Calculated properties

| formula | space group | method | result |
|---|---|---|---|
| orthorhombic PuRuB₄ | Cmmm, No. 65 | DFT-r2SCAN | ⟨V_Bader⟩(Pu) 16.3 Å3; ⟨V_Bader⟩(Ru) 13.5 Å3; ⟨V_Bader⟩(B) 7.9 Å3 |
| monoclinic MgFe₂Pd₈ | C2/m, No. 12 | DFT-r2SCAN | fractional change in magnetic moment per fractional change in volume 0.16; bulk modulus 161 GPa |
| C16H12F3N3O3S | P-1 | r²SCAN+rVV10 | N 2p PDOS per atom integrated over occupied states 3.6; occupied N 2p band centre relative to the VBM -4.46 eV; S 3p PDOS per atom integrated over occupied states 1.4; occupied S 3p band centre relative to the VBM -6.25 eV; F 2p PDOS per atom integrated over occupied states 5.1; occupied F 2p band centre relative to the VBM -6.23 eV |
| tetragonal NpF₅ | I4/m, No. 87 | r²SCAN+rVV10 | E above hull 22 meV per atom; atomization energy per atom 5.13 eV atom⁻¹; ρ 6.16 g cm⁻³ |